| Crystal | Symmetry | Case | Method | Volume [Å3/atom] |
|---|---|---|---|---|
| TaNbN2 | P-6m2 | +3% uniaxial strain along [11-20] | PET-OMat-S (machine-learned potential) | 11 |